DFT results

InGa3Se2S2 (P3m1), As substituting for Se (site 1 of 2), 1 in 8 by vdW-DF (remark: doubtful: the moment doesn't fit the electron count, so bands are partly filled on this k-mesh) -> net spin moment of the cell 0.551 μB, largest spin moment on one atom 0.100 μB